{"compound": "CaBe5As4", "space_group": "P-3m1", "method": "HSE06", "calculated smallest valence-to-conduction band gap at the same k-point [eV]": 1.999, "hole effective mass (harmonic mean over directions) [mₑ]": 0.305}
{"compound": "Pt₄Hf", "space_group": "I4/m, #87", "method": "SevenNet-l3i5 (machine-learned potential)", "E_form [eV/atom]": -0.90}
{"compound": "In₃BP₃As", "space_group": "Cm, #8", "method": "MACE-MPA-0 (machine-learned potential)", "remark": "without LO-TO splitting", "ω_max(Γ) [cm-1]": 524}
{"compound": "Ni4Au", "space_group": "C2/m", "system": "on the lattice of Pt4Au", "method": "r²SCAN", "softest optical mode frequency at q = 0 (negative if unstable) [cm-1]": -56.77}
{"compound": "Zn₃HgCdS₅", "space_group": "R3m, #160", "method": "PBEsol", "elastic-constant Debye temperature T_D [K]": 262.7}
{"compound": "RhCoZr₂", "space_group": "P4/mmm, #123", "method": "HSE06", "stiffness matrix element C13 [GPa]": 107.1, "stiffness matrix element C33 [GPa]": 223.9, "stiffness matrix element C44 [GPa]": 57.52, "max. atomic spin moment m_s [μ_B]": 1.872, "Poisson's ratio (Hill)": 0.340, "isotropic aggregate V_P [km/s]": 5.168}
{"compound": "CdZn2SeTe2", "space_group": "I-4m2", "method": "HSE12", "V/N [A^3/atom]": 28.8}
{"compound": "WPd4", "space_group": "I4/m", "system": "on the lattice of WNi4", "method": "r²SCAN", "electron-phonon resistivity at 300 K [uOhm cm]": 9.6}
{"compound": "CuFeB₂", "space_group": "Imm2, #44", "method": "r²SCAN", "density of states within about 0.2 eV of the Fermi energy [states/eV per atom]": 0.448, "Fermi-surface average of v_F [10⁵ m/s]": 3.786, "G_VRH [GPa]": 66.32, "E_VRH [GPa]": 180.1, "Poisson's ratio (Hill)": 0.358, "isotropic aggregate V_P [km/s]": 6.806}
{"compound": "Ta₃WSe₄Te₄", "space_group": "P3m1, #156", "method": "r2SCAN+rVV10", "density of states within about 0.4 eV of the Fermi energy [states/eV per atom]": 0.576}
{"compound": "Mn2PtNi9", "space_group": "P-3m1", "method": "SOGGA11", "E_form [eV/atom]": -0.10}
{"compound": "LaCsS₂O₈", "space_group": "P3̄m1, #164", "method": "BEEF-vdW", "E_form [eV/atom]": -2.15}
{"compound": "cubic double perovskite strontium aluminum niobate", "system": "-0.5% (110) biaxial strain", "method": "r²SCAN", "V/N [A^3/atom]": 11.7}
{"compound": "Zn₃CdMgTe₅", "space_group": "R3m, #160", "method": "r²SCAN", "E_form [eV/atom]": -0.65}
{"compound": "BiSnHf₂Sb₂", "space_group": "Cm, #8", "method": "PBEsol", "calculated band gap E_g [eV]": 0.00}
{"compound": "WPtSrO₆", "space_group": "P312, #149", "method": "TASK", "remark": "doubtful", "average electron effective mass [mₑ]": 2.71}